DFT results

We ran DFT (r2SCAN) on NbPdCu4 intermetallic (F-43m, #216) and found that its mean atomic volume is 12.9 Å^3/atom.
We ran DFT (r2SCAN) on Mg3Ir4Al7 (C2/m) and found that its ⟨q_Bader⟩(Mg) is 1.58 e, its ⟨q_Bader⟩(Ir) is -4.25 e and its ⟨q_Bader⟩(Al) is 1.75 e.